Simulation summary

When a near-interface N dangling bond with two Si back bonds for Si3N4 on polar-oriented Al0.25Ga0.75N (3.3 Å into the amorphous Si3N4 from interface 2, the N face, (000-1), of Al0.25Ga0.75N against Si3N4, total charge +1, reaction: N-H + H on an anion → bare N + H2) is calculated with HSE (remark: one path at one site in one model; the bonds that change differ from those named; an end point may not be fully relaxed; more than one step, with one saddle converged; a lower spin state wasn't relaxed; not checked against measurements), the energy of the transition state relative to the neutral dangling bond alone, H2 in the gas and a hole at the valence edge of Al0.25Ga0.75N is -1.28 eV.

When an N dangling bond bonded to three Ga in the Al2O3/Al0.25Ga0.75N(0001) interfacial region (1.0 Å into the Al0.25Ga0.75N from interface 2, the N face, (000-1), of Al0.25Ga0.75N against Al2O3, total charge +1, reaction: among the atoms of N-H + H on an anion, a step that breaks N-H and O-H and forms N-H and O-H) is calculated with HISS (remark: one path at one site in one model; a more direct path may be much lower; a higher saddle may be missing; more than one step, with one saddle converged; not checked against measurements), the energy of the transition state relative to the neutral dangling bond alone, H2 in the gas and a hole at the valence edge of Al0.25Ga0.75N is -2.35 eV.